Computed values

At the PET-MAD-S 1.6 (machine-learned potential) level, a substitutional nitrogen impurity at the carbon site (site 2 of 2) in ε-W$_{2}$C (1 in 9) shows a substitutional energy of -0.2 eV.